DFT results

crystal; symmetry; system; theory; remark; result
Si5Ge7; C2, no. 5; -; PET-OMat-S (machine-learned potential); -; "shear modulus (Hill average) 47.92 GPa; Young's modulus (Hill average) 114.2 GPa; Poisson's ratio (Hill average) 0.191; Vickers hardness (empirical estimate) 7.235 GPa; longitudinal speed of sound in a polycrystal 5.309 km/s; transverse speed of sound in a polycrystal 3.280 km/s"
MgHg2Te3; I-4m2, no. 119; [110] axis strained uniaxially by -1.6%; PET-OMAD-S (machine-learned potential); -; volume 34 Å³/atom
Sc3YIn2B3N9; P31m, no. 157; -; SevenNet-0 (machine-learned potential); -; lowest optical phonon at the zone centre (negative if imaginary) -313.7 cm⁻¹
ordered Mg0.25Cd0.5Zn0.25S; P3m1, no. 156; ordered, space group P3m1, 30% unlike pairs; MACE-MPA-0 (machine-learned potential); -; formation energy -0.9 eV/atom
W4VN5; I4/m, no. 87; under 4.5 GPa; BLYP; -; spin polarisation near the Fermi level 56.00 %
NaYAsBr; P4/mmm, no. 123; -1% biaxial strain parallel to (001); optB88-vdW; doubtful; density of states within about 0.2 eV of the Fermi level 0.028 states/eV per atom
AcH2; Fm-3m, no. 225; under uniaxial strain of -2.25% in the [111] direction, other dimensions fixed; LDA+SOC; -; "density of states within about 0.2 eV of the Fermi level 0.298 states/eV per atom; mean Fermi velocity 5.700 10⁵ m/s; energy relative to the unstrained cell 3.237 meV/atom; uniaxial stress, positive in tension -2.836 GPa"
CsAgO; I4/mmm, no. 139; initialized in the I4/m phase; LDA; -; energy relative to the I4/mmm structure 0.00 meV/atom